{"compound": "Ta₀.₇₃Al₀.₂₇O₂.₂₃ glass", "method": "r2SCAN+rVV10", "remark": "a learned potential made the glass", "density [g/cm³]": 6.726, "Young's modulus [GPa]": 93.2, "mean coordination of the cations": 5.29, "mean bond length [Å]": 1.915, "formation energy [eV/atom]": -3.05}
{"compound": "amorphous Si76Zr15B9 oxynitride with 32% N", "method": "r2SCAN+rVV10", "remark": "a learned potential made the glass", "density [g/cm³]": 2.994, "Young's modulus [GPa]": 117, "mean coordination of the cations": 4.15, "mean bond length [Å]": 1.747, "formation energy [eV/atom]": -2.32}
{"compound": "As₀.₁₇Se₀.₈₃ glass", "method": "r2SCAN+rVV10", "remark": "a learned potential made the glass", "density [g/cm³]": 4.292, "Young's modulus [GPa]": 12.6, "mean coordination": 2.17, "mean bond length [Å]": 2.388, "formation energy [eV/atom]": 0.0413}
{"compound": "Ga₀.₁₅Te₀.₈₅ glass", "method": "a learned potential", "density [g/cm³]": 5.556, "number density [atoms/nm³]": 28.13, "mean coordination": 2.607}
{"compound": "Al₀.₅₄Si₀.₂₁Zr₀.₁₄Mg₀.₁₁O₁.₆₂ glass", "method": "r²SCAN", "remark": "a learned potential made the glass", "static dielectric constant": 9.16}
{"compound": "As₀.₂₆Se₀.₄₃S₀.₃₁ glass", "method": "r²SCAN", "remark": "a learned potential made the glass", "static dielectric constant": 8.94}
{"compound": "B₀.₅Mg₀.₄Si₀.₁O₁.₃₅ glass", "method": "r2SCAN+rVV10", "remark": "a learned potential made the glass", "density [g/cm³]": 2.472, "Young's modulus [GPa]": 74.8, "mean coordination of the cations": 3.95, "mean bond length [Å]": 1.737, "formation energy [eV/atom]": -2.75}
{"compound": "amorphous Si24Se76", "method": "r2SCAN with HSE06's shift", "remark": "a learned potential made the glass; this method failed a lab check: Tauc gap, between like materials", "calculated Tauc gap [eV]": 1.93}
{"compound": "In₀.₃₈Ga₀.₂₉Si₀.₁₈Sn₀.₁₅O₁.₆₆₅ glass", "method": "r2SCAN+rVV10", "remark": "a learned potential made the glass", "density [g/cm³]": 5.627, "Young's modulus [GPa]": 108, "mean coordination of the cations": 5.09, "mean bond length [Å]": 1.998, "formation energy [eV/atom]": -2.07}
{"compound": "Ti₀.₇₈Zr₀.₁₆Nb₀.₀₆O₂.₀₃ glass", "method": "r2SCAN+rVV10", "remark": "a learned potential made the glass", "density [g/cm³]": 4.274, "Young's modulus [GPa]": 125, "mean coordination of the cations": 5.93, "mean bond length [Å]": 1.985, "formation energy [eV/atom]": -3.32}
{"compound": "Hf₀.₄₉Ta₀.₂₅Ti₀.₁₄Nb₀.₁₂O₂.₁₈₅ glass", "method": "r2SCAN with HSE06's shift", "remark": "a learned potential made the glass", "calculated Tauc gap [eV]": 4.41, "refractive index at 633 nm": 2.143}
{"compound": "Hf₀.₅₉Sc₀.₁₇Zr₀.₁₅Si₀.₀₉O₁.₉₁₅ glass", "method": "r2SCAN+rVV10", "remark": "a learned potential made the glass", "density [g/cm³]": 7.339, "Young's modulus [GPa]": 138, "mean coordination of the cations": 6.04, "mean bond length [Å]": 2.076, "formation energy [eV/atom]": -3.66}
{"compound": "Ge₀.₁₅As₀.₃₅Te₀.₅ glass", "method": "r2SCAN with HSE06's shift", "remark": "a learned potential made the glass; this method failed a lab check: Tauc gap, between like materials", "calculated Tauc gap [eV]": 0.687}
{"compound": "silicon magnesium oxynitride glass (Mg/(Si+Mg) = 0.24, N/(N+O) = 0.32)", "method": "r²SCAN", "remark": "a learned potential made the glass", "formation energy [eV/atom]": -2.24}
{"compound": "amorphous Ca35Al33Si32 oxynitride with 25% N", "method": "r2SCAN+rVV10", "remark": "a learned potential made the glass", "density [g/cm³]": 2.917, "Young's modulus [GPa]": 109, "mean coordination of the cations": 4.83, "mean bond length [Å]": 2.054, "formation energy [eV/atom]": -2.71}
{"compound": "Hf₀.₅La₀.₃₈Al₀.₁₂O₁.₇₅ glass", "method": "r2SCAN+rVV10", "remark": "a learned potential made the glass", "density [g/cm³]": 7.533, "Young's modulus [GPa]": 114, "mean coordination of the cations": 6.30, "mean bond length [Å]": 2.244, "formation energy [eV/atom]": -3.71}
{"compound": "barium zirconium hafnium oxynitride glass (Zr/(Ba+Zr+Hf) = 0.33, Hf/(Ba+Zr+Hf) = 0.31, N/(N+O) = 0.3)", "method": "r²SCAN", "remark": "a learned potential made the glass", "static dielectric constant": 18.4}
{"compound": "In₀.₇₆Si₀.₂₄O₁.₆₂ glass", "method": "r2SCAN with HSE06's shift", "remark": "a learned potential made the glass", "refractive index at 633 nm": 1.939}
{"compound": "In₀.₇Mg₀.₃O₁.₃₅ glass", "method": "r²SCAN", "remark": "a learned potential made the glass", "static dielectric constant": 14.3}
{"compound": "Ag₀.₀₅As₀.₄₃Se₀.₅₂ glass", "method": "r²SCAN", "remark": "a learned potential made the glass", "static dielectric constant": 15.4}
{"compound": "silicon calcium oxynitride glass (Ca/(Si+Ca) = 0.23, N/(N+O) = 0.52)", "method": "r²SCAN", "remark": "a learned potential made the glass", "static dielectric constant": 8.94}
{"compound": "amorphous In72Ga20Al8 oxide", "method": "r2SCAN+rVV10", "remark": "a learned potential made the glass", "density [g/cm³]": 6.279, "Young's modulus [GPa]": 110, "mean coordination of the cations": 5.28, "mean bond length [Å]": 2.085, "formation energy [eV/atom]": -1.93}
{"compound": "C-H-Si-N glass (30 at.% H, 21 at.% Si and 14 at.% N, balance C, density 2.375 g/cm³)", "method": "r2SCAN+rVV10", "remark": "a learned potential made the glass", "Young's modulus [GPa]": 169, "mean coordination": 3.59, "mean bond length [Å]": 1.730, "formation energy [eV/atom]": -0.151, "pressure [GPa]": 3.4}
{"compound": "amorphous As23Sb19Ge17Te41", "method": "r2SCAN with HSE06's shift", "remark": "a learned potential made the glass; this method failed a lab check: Tauc gap, between like materials", "calculated Tauc gap [eV]": 0.552}